Within r²SCAN+U, Y2FeRuO7 [Imma] is found to have a phonon band center of 346 cm⁻¹, a Debye temperature ΘD based on the mean phonon frequency ⟨ω⟩ of 663 K, a maximum phonon gap of 0 cm⁻¹, an energy of zero-point lattice vibrations of 64.3 meV atom⁻¹ and a specific heat at constant volume at 298 K of 0.478 kJ/(kg K).
Within r²SCAN with spin–orbit coupling, lanthanum ditelluride (LaTe2) [P4/nmm] (remark: The undoped crystal's own electrons and holes change the coefficient by 10 μV/K or more up to 10²⁰ per cm³ at 300 K, up to 10²¹ at 600 K and up to 10²¹ at 900 K, and the second set's often at heavier doping and lower temperature too. Those values hang on the overlap, and on giving electrons and holes the same relaxation time. r2SCAN can close a real gap) is found to have a σ/τ (undoped, 300 K) of 410 ×10¹⁸ per Ω m s, a σ/τ (undoped, 600 K) of 410 ×10¹⁸ per Ω m s and a σ/τ (undoped, 900 K) of 410 ×10¹⁸ per Ω m s.
Within r²SCAN and r²SCAN+rVV10, Li2C6H4O8S2·2H2O [P-1] is found to have an εs of 4.
silicon dioxide (SiO2) [Cmc2_1] was studied in r2SCAN (remark: signs depend on the cell's orientation), where its clamped-ion electro-optic coefficient r13 equals -0.02 pm/V, its clamped-ion electro-optic coefficient r42 equals 0.12 pm/V, its clamped-ion electro-optic coefficient r33 equals -0.11 pm/V, its clamped-ion electro-optic coefficient r51 equals -0.02 pm/V and its clamped-ion electro-optic coefficient r23 equals 0.12 pm/V.
B2 MnNi was studied in r2SCAN, where its orientation-averaged linear expansion coefficient α(300 K) equals 9.3 ×10⁻⁶ K⁻¹, its mean coefficient of linear thermal expansion from 300 to 1000 K equals 9.7 ×10⁻⁶ K⁻¹, its coefficient of thermal expansion at 300 K in the full quasiharmonic approximation equals 9.7 ×10⁻⁶ K⁻¹, its electronic contribution to the thermal expansion coefficient equals -0.2 ×10⁻⁶ K⁻¹, its average Gruneisen parameter at 300 K equals 1.35 and its rate of pressure rise with temperature at constant volume at 300 K equals 4.2 MPa/K.
Negative charge carriers (e⁻) in CsNdTe2 [R-3m] was studied in r²SCAN with spin–orbit coupling, where its S (600 K, doping 1e+18 cm⁻³) equals -613 μV/K, its S (600 K, doping 1e+19 cm⁻³) equals -416 μV/K, its S (600 K, doping 1e+20 cm⁻³) equals -225 μV/K and its S (600 K, doping 1e+21 cm⁻³) equals -79 μV/K.
K2Mn3Te4 [Ibam] (at 300 K) was studied in r²SCAN+rVV10, where its phonon thermal conductivity in the a direction inside one 100 nm grain equals 0.77 W/m-K, its single-grain lattice thermal conductivity κl (b axis, 100 nm grain) equals 0.77 W/m-K and its lattice contribution to the thermal conductivity along c within one grain of size 100 nm equals 0.47 W/m-K.
lithium decahydro-closo-decaborate (Li2B10H10) [P6_422] was studied in r2SCAN (remark: without LO-TO splitting), where its maximum zone-center phonon frequency (no LO-TO splitting) equals 2605 cm⁻¹.
Within r2SCAN, monoclinic copper germanium sulphide (remark: signs depend on the cell's orientation) is found to have a piezoelectric matrix element e11 (stress-charge form) of 0.13 C m⁻², a piezoelectric matrix element e12 (stress-charge form) of -0.02 C m⁻², a piezoelectric matrix element e13 (stress-charge form) of -0.02 C m⁻², a piezoelectric matrix element e15 (stress-charge form) of 0.02 C m⁻², a piezoelectric matrix element e24 (stress-charge form) of 0.00 C m⁻² and a piezoelectric matrix element e26 (stress-charge form) of -0.03 C m⁻².
Within r²SCAN and HSE06, SrCrSeO6 [C2] (remark: signs depend on the cell's orientation) is found to have a piezo coefficient d14 of 13.3 pC/N, a piezo coefficient d16 of 17.9 pC/N, a piezo coefficient d21 of 0.1 pC/N, a piezo coefficient d22 of 1.0 pC/N, a piezo coefficient d23 of 0.7 pC/N and a piezo coefficient d25 of -1.0 pC/N.
Negative charge carriers (e⁻) in Cu2In2SiS6 [Cc] was studied in r²SCAN with spin–orbit coupling (remark: The undoped crystal's own electrons and holes change the coefficient by 10 μV/K or more up to 10¹⁸ per cm³ at 900 K, and the second set's often at heavier doping and lower temperature too. Those values hang on the gap, and on giving electrons and holes the same relaxation time. r2SCAN usually makes a gap too narrow. HSE06 gives these bands a gap of 1.69 eV), where its S (900 K, doping 1e+18 cm⁻³) equals -394 μV/K, its S (900 K, doping 1e+19 cm⁻³) equals -262 μV/K and its S (900 K, doping 1e+20 cm⁻³) equals -106 μV/K.
Within r²SCAN+U and HSE06, Ag2CrF5 [Immm] is found to have an εs of 7.